The (100) surface of AgIn8 (space group I4/mmm) (9.8 Å film) was studied in PBEsol, where its density of states within about 0.2 eV of the Fermi level equals 0.368 states/eV per atom.